DFT results

## rutile (titanium dioxide)
r2SCAN results
D_calc: 4.25 g/cm3
cohesive energy per atom: 6.77 eV/atom
expt.: density = 4.24 g/cm³ (rutile, specific gravity), cohesive energy = 6.63 eV per atom (rutile)

## intermetallic Sc₂Nb₅Ga₃Al₂₀ (Amm2)
r2SCAN results
D_calc: 4.46 g/cm3
formation energy ΔEcp relative to the most competing phases: 28 meV/atom
cohesive energy per atom: 4.45 eV/atom
N(EF): 0.18 per eV per atom

## orthorhombic CaMoO₃, spin-unpolarized
r2SCAN results
D_calc: 5.21 g/cm3
cohesive energy per atom: 5.82 eV/atom
N(EF): 0.504 per eV per atom
expt.: CaMoO3 (perovskite type, Pnma): density = 5.171 g/cm³ (X-ray cell volume)

## gold titanium nitride (Au₃Ti₈N₆) (R3̄m), spin-unpolarized
r2SCAN results
D_calc: 8.78 g/cm3
cohesive energy per atom: 5.99 eV/atom
N(EF): 0.46 per eV per atom

## BiSc₂SbO₈ (Imm2)
r²SCAN+rVV10 results
D_calc: 6.17 g/cm3
formation energy ΔEcp relative to the most competing phases: 45 meV/atom
cohesive energy per atom: 5.44 eV/atom

## intermetallic Ni₂Pd₄Cu₃In₃ (P4/mmm)
r2SCAN results
D_calc: 10.23 g/cm3
formation energy ΔEcp relative to the most competing phases: 96 meV/atom
cohesive energy per atom: 3.96 eV/atom
N(EF): 0.42 per eV per atom

## cobalt diantimonide (CoSb₂) (P2₁/c)
r2SCAN results
D_calc: 8.32 g/cm3
formation energy ΔEcp relative to the most competing phases: 107 meV/atom
cohesive energy per atom: 3.29 eV/atom
N(EF): 0.37 per eV per atom
expt.: CoSb2 (arsenopyrite, P21/c): density = 8.37 g/cm³ (298 K)

## calcium tungsten molybdenum sulfide (CaWMo₂S₄) (P1̄)
r²SCAN+rVV10 results
D_calc: 5.95 g/cm3
cohesive energy per atom: 5.46 eV/atom